Calculated properties

HSE06 on r²SCAN geometries run on amorphous phase of In-Ga-Zn-O with 5:1:6 cation stoichiometry, Zn atom (bonded to 3 O and 1 H; to 4 O without the defect; 1.71 Å from the defect) at an O vacancy holding one H (charge -1; as H on metal; the missing O was bonded to 1 In, 1 Ga and 2 Zn; nearest metals Ga at 1.5 Å, Zn at 1.9 Å, In at 2.0 Å, Zn at 2.7 Å and Zn at 2.8 Å) (remark: such values missed their lab check; a learned potential made the glass; it may ionize in a larger cell; metals trap two of the electrons, and in HSE06 such forms are almost never as stable as charge +1) finished: ⁶⁷Zn quadrupole coupling constant (C_Q) = 40.6 MHz
r2SCAN meta-GGA run on monoclinic hafnium(IV) oxide (space group P21/c, monoclinic), complex of a niobium atom occupying a hafnium lattice site and a tin atom occupying a hafnium lattice site, charge +1, atom: O with 1 Sn at 2.07 Å, 1 Nb at 2.08 Å and 1 Hf at 2.10 Å, 2.1 Å from the defect finished: ground-state Bader charge of O = -1.25 e, Δq_Bader(O) relative to the pristine bulk = 0.04 e
r²SCAN+rVV10 run on GeSe in the amorphous state, reaction Ge-Se + H2O → Ge-OH + H-Se of one molecule with one Ge-Se bond, molecular precursor state at one 89° Ge–Se–Ge bridge selected for a low transition state, bond to be broken 2.52 Å, 3 Se on the attacked Ge, 2 Ge on the leaving Se (remark: a learned potential made the glass) finished: Ge(attacked)–Se(leaving) distance = 2.52 Å, d(Ge–O) between the attacked atom and the O from the molecule = 3.98 Å, separation of the migrating hydrogen from the molecule-derived oxygen = 0.98 Å, distance d(Se–H) between the leaving and transferred atoms = 3.79 Å
RPBE run on lone N ad-atom directly on TiC(100), with no layer in between (remark: not checked against measurements) finished: E_b of the adatom relative to the free atom (negative = bound) = -5.104 eV
r2SCAN meta-GGA run on extra Au atom in FSG dielectric (SiOF) (7% F), q = +3, average of the lowest-energy sites of the cells (remark: the glass is a bond-switching model; charge or spin leaves the guest in some cells; an electronic state is unsure) finished: atoms-in-molecules (AIM) charge on Au = 1.20 e, total magnetic moment = 0.0 μ_B
rev-vdW-DF2 on r²SCAN+rVV10 geometries run on amorphous Hf2Si2O5N2, reaction Hf-O + HCl → Hf-Cl + H-O of one molecule with one Hf-O bond, at one 2.22 Å bond picked as typical, with the attacked Hf bonded to 4 O and 2 N, and the leaving O to 1 Si and 2 Hf at angles of 93° and 135° to the bond (remark: the same calculation in r2SCAN+rVV10 missed its lab check on reaction energies; a learned potential made the glass; other bonds change too; the search is unsure in glasses with a metal; the molecule splits at another bond first) finished: overall reaction energy from the free gas molecule and guest-free glass to the product (negative if downhill) = 0.05 eV
r2SCAN meta-GGA run on indium zinc oxide (amorphous, 1 In per 5 Zn), O atom (bonded to 1 In and 3 Zn; 3.10 Å from the defect) at an O vacancy (charge +2; the missing O was bonded to 4 Zn; nearest metals Zn at 1.9 Å, Zn at 2.0 Å, Zn at 2.1 Å, Zn at 2.9 Å and Zn at 3.3 Å) (remark: such values missed their lab check; a learned potential made the glass) finished: ¹⁷O C_Q = 0.95 MHz, asymmetry parameter η of the electric field gradient tensor = 0.43
r2SCAN meta-GGA run on amorphous In-Ga-Zn oxide (In:Ga:Zn = 2:3:1), Ga atom (bonded to 4 O; 3.27 Å from the defect) at an O vacancy holding two H (charge 0; as two H on metals; the missing O was bonded to 1 In and 2 Ga; nearest metals In at 1.9 Å, Ga at 2.0 Å, Ga at 2.5 Å, Ga at 3.2 Å and Ga at 3.6 Å) (remark: such values missed their lab check; a learned potential made the glass; includes a lasting rearrangement of the glass) finished: C_Q(⁷¹Ga) = 20.6 MHz, asymmetry parameter η of the electric field gradient tensor = 0.29